| Formula | Symmetry | Functional | Heat of formation [eV/atom] | measured |
|---|---|---|---|---|
| triclinic Ga$_{28}$Al$_3$AsO$_{48}$ | P1, #1 | r2SCANh | -2.2 | - |
| trigonal Cs$_3$Bi$_2$Br$_9$ | P$\bar{3}$m1, #164 | r2SCAN+rVV10 | -1.4 | - |
| SrIr2 | Fd-3m | r2SCAN meta-GGA | -0.3 | - |
| orthorhombic K$_2$AuP | Cmcm, #63 | r2SCAN meta-GGA | -0.6 | - |
| orthorhombic ordered In$_{0.25}$Ga$_{0.75}$N | Pmn2$_1$, #31 | r2SCAN+rVV10 | -0.6 | - |
| tetragonal ordered CaSe$_{0.5}$S$_{0.5}$ | P$\bar{4}$m2, #115 | r2SCAN+rVV10 | -2.1 | - |
| Cd11Zn4IrTe16 | I-42m | r2SCAN+rVV10 | -0.4 | - |
| Mg2Ir5ZnB2 | P4/mbm | r2SCAN meta-GGA | -0.5 | - |
| orthorhombic Pd$_4$Cu$_3$Sb | Pmma, #51 | r2SCAN+rVV10 | -0.2 | - |
| orthorhombic Th$_2$S$_3$ | Pnma, #62 | r2SCAN+rVV10 | -2.3 | formation enthalpy -258.6 kcal/mol (298 K, solution calorimetry) |
| rhombohedral ZnAl$_4$ | R$\bar{3}$m, #166 | r2SCAN meta-GGA | 0.0 | - |
| Lu7Bi8RhO32 | C2 | B3LYP | -1.9 | - |